Crystal	Space group	System	Theory	Result
Rh4Pt6NiRu	P-1	on the lattice of Rh4Co6NiRu	HSE12s	density of states within about 0.4 eV of the Fermi energy 0.814 states/eV per atom
Ni6CuAgAl4	I4/mmm	-	HSEsol	density of states within about 0.4 eV of the Fermi energy 0.317 states/eV per atom
Mo4Au3O12	Im-3	-2% equibiaxial strain in (001)	SOGGA	density of states within about 0.4 eV of the Fermi energy 0.303 states/eV per atom
Sn2Si4C3Ge3	Pmm2	-	LDA	density of states within about 0.4 eV of the Fermi energy 0.061 states/eV per atom
TiPdGe	Pnma	-0.5% biaxial strain in the (100) plane	PBEsol	density of states within about 0.4 eV of the Fermi energy 0.458 states/eV per atom; strain-induced change in total energy 0.726 meV atom⁻¹; average in-plane normal stress (+ tensile, − compressive) -1.477 GPa
ordered Ta0.25Nb0.75N	C2/c	-	SCAN	density of states within about 0.4 eV of the Fermi energy 0.193 states/eV per atom
Y2ScZn6Al6	Fmmm	-	HSE06	density of states within about 0.4 eV of the Fermi energy 0.222 states/eV per atom
pentatungsten trisilicide	I4/mcm	at 12 GPa	optB88-vdW	density of states within about 0.4 eV of the Fermi energy 0.533 states/eV per atom